First-principles data

Formula, Space group, Method, Remark, E − E(I-4m2) [meV atom⁻¹]
Ir2 Ni1 Pt1, "P4/mmm, No. 123", MS-PBEl, doubtful: it includes the strain energy of another functional's geometry, 64.02
Co2 Fe1 Rh1, "C2/m, No. 12", BLYP, doubtful: it includes the strain energy of another functional's geometry, 0.31
GeSb2S4, R3m, r2SCAN+rVV10, -, -50.50